Si2O(BO3)2 [P-3] by r2SCAN meta-GGA => net spin moment 0.00 Bohr magnetons per atom
ScCu2GeSi [P4/mmm] by r2SCAN meta-GGA => net spin moment 0.00 Bohr magnetons per atom
Cu2RhIrO4 [R-3m] by r2SCAN meta-GGA => net spin moment 0.00 Bohr magnetons per atom
CdZrMo2S6 [P63/mcm] by r2SCAN meta-GGA => net spin moment 0.00 Bohr magnetons per atom
Ba4Bi2Co4O13 [P1] by r2SCAN+U => net spin moment 0.00 Bohr magnetons per atom
Y2CoGa [Fm-3m] by r2SCAN meta-GGA (remark: the magnetic order is undecided) => net spin moment 0.34 Bohr magnetons per atom
SrZnOS [P63mc] by r2SCAN meta-GGA => net spin moment 0.00 Bohr magnetons per atom
TaReO6 [Cm] by r2SCAN+rVV10 => net spin moment 0.00 Bohr magnetons per atom
NdNiCuSi2 [I-4m2] by r2SCAN meta-GGA (remark: 4f moments left out) => net spin moment 0.00 Bohr magnetons per atom
AcAsO4 [P21/c] by r2SCAN meta-GGA => net spin moment 0.00 Bohr magnetons per atom
PtPb3 [Cmcm] by r2SCAN meta-GGA => net spin moment 0.00 Bohr magnetons per atom
Zr2CSb2 [P-3m1] by r2SCAN meta-GGA => net spin moment 0.00 Bohr magnetons per atom
ScAg2Al [Fm-3m] by r2SCAN+rVV10 => net spin moment 0.00 Bohr magnetons per atom
KAcRh4As4 [P4/mmm] by r2SCAN+rVV10 => net spin moment 0.00 Bohr magnetons per atom
YIr2Si2 [I4/mmm] by r2SCAN meta-GGA => net spin moment 0.00 Bohr magnetons per atom
Y2Tc [I4/mcm] by DFT (PBE) => net spin moment 0.00 Bohr magnetons per atom